compound; system; method; average bond length for the stretching mode [Å]
hydroxylated α-cristobalite SiO2(101) (single silanols, 4.9 OH/nm²); "band of the Si-O stretch of O bonded to Hf and Si (mixed with the Hf-O stretch of O bonded to Hf and Si; one mode per cell) at the reacting site before the step Hf-O-H* + ZnEt2 → Hf-O-ZnEt* + C2H6 (earlier: HfCl4 binds at O-H and loses Cl as HCl, then H2O replaces the grafted group's Cl with OH, releasing HCl (three times)), slab model with a cell area of 1.6 nm²"; PBEsol; 1.619